Calculated properties

formula; system; method; remark; Ga 2p core-level binding energy shift relative to the Ga average in the defect-free film [eV]
amorphous In-Ga-Zn oxide (In:Ga:Zn = 2:3:1); "Ga atom (neighbours O at 1.80, 1.81, 1.82 and 1.91 Å; nearest metal Ga at 2.81 Å; 2.28 Å from the defect) at an O vacancy (charge +2; the missing O was bonded to 1 In and 2 Ga; nearest metals Ga at 2.3 Å, Ga at 2.4 Å, In at 2.6 Å, Zn at 2.8 Å and Ga at 3.1 Å)"; HSE06 ΔSCF on r²SCAN geometries; "not checked against measurements; a learned potential made the glass; includes a lasting rearrangement of the glass; without the cell's charged background, about 0.2 eV higher per unit of positive charge"; 0.01